TiW2 (space group Fd-3m), V substituting for Ti, 1 in 8 by DFT-LDA → near-Fermi-level density of states (DOS, window half-width ≈ 0.4 eV) 0.587 states/eV per atom
La<sub>2</sub>AsSb(11-20) surface (space group P6<sub>3</sub>/mmc, hexagonal), slab thickness = 6.6 Å by HSE06 hybrid DFT → theoretical bandgap 0.43 eV
Cu2MoCl6 (space group R3), sheet, 2 layers by rVV10 → magnetic moment per atom 0.22 Bohr magnetons per atom
Y3Ir (space group Pnma), (010) surface, 4.6 Å film by r2SCAN meta-GGA → E<sub>surf</sub> 0.92 J m⁻²
Sc4Rh7Ge6 (space group Im-3m), Nb substituting for Sc, 1 in 8 by r2SCAN meta-GGA → near-Fermi-level density of states (DOS, window half-width ≈ 0.4 eV) 0.408 states/eV per atom
TiPo (space group P63/mmc), Hf substituting for Ti, 5.56% Hf by DFT-LDA (remark: doubtful: the cells may differ in a second way, such as a distortion that only some of them made, so their differences needn't come from the stated change) → near-Fermi-level density of states (DOS, window half-width ≈ 0.4 eV) 0.955 states/eV per atom
KAg2VO4 (space group I-42m) by r2SCAN meta-GGA → lattice parameter a 5.868 angstrom, lattice constant c 7.056 angstrom
K<sub>2</sub>N<sub>2</sub>F (space group C2/m, monoclinic) by GGA-PBEsol → mean atomic volume 18.1 Å³/atom